Simulation summary

formula & symmetry & case & experimental value & theory & remark & m$_{e}$* [m_0] \\
\hline
C8H12S4 & P-1 & at 0.5 GPa & - & r2SCAN+rVV10 & - & 2.32 \\
monoclinic ZnN$_{6}$ & C2, No. 5 & - & - & PBEsol & doubtful & 1.35 \\
rhombohedral ordered Cd$_{0.8}$Zn$_{0.2}$S & R3m, No. 160 & under biaxial strain of +2.4% in the (0001) plane & - & vdW-DF2 & - & 0.12 \\
Cd5Mg2Te7 & R3m & -1.6% uniaxial strain along [0001] & - & PBEsol & - & 0.08 \\
AuIF6 & R-3 & - & - & PBEsol & doubtful & 0.55 \\
S & C2221 & - & - & TASK & - & 0.61 \\
tetragonal Bi$_{2}$CuNaO$_{2}$S$_{2}$ & P-4m2, No. 115 & - & - & HSE06+D3(BJ) & - & 0.31 \\
trigonal SnAlTe$_{3}$ & P-31m, No. 162 & - & - & rMS-RPBEl & doubtful & 0.31 \\
rhombohedral Ag$_{3}$AsO$_{3}$ & R3c, No. 161 & - & - & AM05 & - & 1.04 \\
InGa2Al3P6 & P3m1 & - & - & r²SCAN & doubtful & 0.35 \\
monoclinic TiCs$_{2}$F$_{2}$I$_{4}$ & C2/m, No. 12 & - & - & MN15-L & doubtful & 2.08 \\
triclinic C$_{6}$H$_{12}$N$_{2}$Te$_{4}$ & P-1, No. 2 & - & - & rVV10 & - & 1.49 \\
orthorhombic Ga$_{2}$CaSe$_{2}$Te$_{2}$ & Cccm, No. 66 & under biaxial strain of +3.6% in the (001) plane & - & AM05 & - & 0.37 \\
monoclinic AuCs$_{5}$Cl$_{4}$ & C2/m, No. 12 & - & - & revTPSS & doubtful & 1.47 \\
tetragonal lead metatantalate & P4/mmm, No. 123 & - & - & PBEsol & doubtful & 0.43 \\
rhombohedral KNbO3 & R3m & -1.5% biaxial strain in the (11-20) plane & - & r²SCAN & - & 0.51 \\
Ba4SSe3 & R-3m & - & - & r²SCAN & - & 0.43 \\
tetragonal K$_{2}$GeClBr$_{5}$ & I4mm, No. 107 & - & - & r²SCAN & - & 0.35 \\
monoclinic ordered GeSe$_{0.25}$Te$_{0.75}$ & Cm, No. 8 & - & - & r²SCAN & doubtful & 0.22 \\
monoclinic C$_{7}$H$_{10}$O$_{5}$ & P2$_{1}$, No. 4 & pressure: 1.5 GPa & - & LDA & - & 3.80 \\
Ag5Se2Cl & C2/m & - & - & HSE06 & - & 0.24 \\
monoclinic C$_{2}$H$_{4}$N$_{2}$O$_{2}$ & P2$_{1}$/c, No. 14 & pressure: 1.5 GPa & - & HLE17 & - & 1.91 \\
hexagonal krypton & P6$_{3}$/mmc, No. 194 & - & Kr (solid, Fm-3m): electron mass 0.5 m_e (from Wannier series of methyl iodide impurity, impurity absorption spectra) & r²SCAN & - & 0.53 \\
C3H9ClSi & P21/m & +1% biaxial strain in the (100) plane & - & rVV10 & - & 0.53 \\
tetragonal strontium peroxide & I4/mmm, No. 139 & pressure: 9 GPa & - & PBEsol & - & 0.56 \\
LiCN & Pnma & +3.6% shear strain between [001] and [010] & - & PBEsol & - & 1.35 \\
tetragonal ordered Mg$_{0.2}$Zn$_{0.8}$S$_{0.2}$Te$_{0.8}$ & I-4m2, No. 119 & +4.5% uniaxial deformation along [110] & - & r²SCAN & - & 0.15 \\
monoclinic ZnCdMg$_{4}$S$_{6}$ & P2/m, No. 10 & pressure: 2 GPa & - & optB86b-vdW & - & 0.31 \\
Se2S & P21 & -3.6% biaxial strain in the (001) plane & - & MN15-L & doubtful & 0.62 \\
monoclinic tetraphosphorus nonasulfide & P2$_{1}$/c, No. 14 & - & - & HSE06+D3(BJ) & doubtful: the k-points may have missed a band edge, or a crossing of bands & 1.26 \\
magnesium metasilicate post-perovskite & Cmcm, No. 63 & +2.4% uniaxial deformation along [100], cell otherwise fixed & - & PBEsol & - & 0.37 \\
triclinic Sn$_{6}$H$_{16}$O$_{4}$P$_{2}$ & P-1, No. 2 & under biaxial strain of +0.75% in the (100) plane & - & optB88-vdW & - & 0.57 \\